DFT results

Compound, Case, Theory, Result
the 180° domain wall on (010) in polar orthorhombic (Pca21) HfO2, "with the tetragonal pattern reversed and the polar layers in register, which is locally Pbca", r²SCAN+rVV10, d_mean(Hf) inside a domain 2.143 Å; mean bond distance around Hf atoms at the domain wall 2.142 Å; mean bond length of Hf at the moving wall's transition state 2.132 Å
"(010)-oriented 180° domain boundary in polar orthorhombic Hf0.5Zr0.5O2, space group Pca2_1", "with the tetragonal pattern kept and the polar layers shifted by half a cell, cations ordered in planes that alternate along c, at +1% biaxial strain across the polar axis", r²SCAN+rVV10, d_mean(Hf) inside a domain 2.154 Å; d_mean(Zr) inside a domain 2.169 Å; mean bond distance around Hf atoms at the domain wall 2.191 Å; mean bond distance around Zr atoms at the domain wall 2.205 Å; mean bond length of Hf at the moving wall's transition state 2.139 Å; mean bond length of Zr at the moving wall's transition state 2.156 Å